DFT results

r²SCAN predicts that Sc6Ge2SiTe3 (C2/m, #12) has an interband ε2 (3 eV) of 12 and an interband ε2 (5 eV) of 7.5.

r²SCAN predicts that Ca2Pt3Zn (R-3m, #166) has an interband ε2 (0.5 eV) of 35, an interband ε2 (0.75 eV) of 66, an interband ε2 (1 eV) of 34, an interband ε2 (1.25 eV) of 30, an interband ε2 (1.5 eV) of 22 and an interband ε2 (2 eV) of 18.

r²SCAN predicts that LaCuSi3 (Cmmm, #65) has an interband ε2 (3 eV) of 14 and an interband ε2 (5 eV) of 9.9.

r²SCAN gives Hf3Pt4 (R-3, #148) an interband ε2 (3 eV) of 12 and an interband ε2 (5 eV) of 12.

r²SCAN gives CaZn4Si3 (P4/mmm) an interband ε2 (0.5 eV) of 45, an interband ε2 (0.75 eV) of 20, an interband ε2 (1 eV) of 9.9, an interband ε2 (1.25 eV) of 9.3, an interband ε2 (1.5 eV) of 16 and an interband ε2 (2 eV) of 29.

r2SCAN+rVV10 gives RbNbSe3 (Cmc21) an interband ε2 (3 eV) of 7.5 and an interband ε2 (5 eV) of 6.4.

r²SCAN gives Pd5Au5In2 (C2/m, #12) an interband ε2 (3 eV) of 9.2 and an interband ε2 (5 eV) of 5.6.

r²SCAN predicts that Y2Pd2In (C2/c, #15) has an interband ε2 (0.5 eV) of 73, an interband ε2 (0.75 eV) of 51, an interband ε2 (1 eV) of 38, an interband ε2 (1.25 eV) of 31, an interband ε2 (1.5 eV) of 24 and an interband ε2 (2 eV) of 13.

r²SCAN gives Ca2PtZn6 (P-3m1, #164) an interband ε2 (0.5 eV) of 114, an interband ε2 (0.75 eV) of 57, an interband ε2 (1 eV) of 41, an interband ε2 (1.25 eV) of 32, an interband ε2 (1.5 eV) of 30 and an interband ε2 (2 eV) of 16.

r²SCAN gives MgCu4 (I4/m, #87) an interband ε2 (3 eV) of 7.2 and an interband ε2 (5 eV) of 5.3.

r²SCAN predicts that Ca2Pt4ZnGa3 (P-4m2, #115) has an interband ε2 (3 eV) of 7.6 and an interband ε2 (5 eV) of 6.0.

r²SCAN predicts that ordered Hf2Sn0.5Si0.5C (P-6m2, #187) has an interband ε2 (0.5 eV) of 63, an interband ε2 (0.75 eV) of 27, an interband ε2 (1 eV) of 20, an interband ε2 (1.25 eV) of 22, an interband ε2 (1.5 eV) of 21 and an interband ε2 (2 eV) of 16.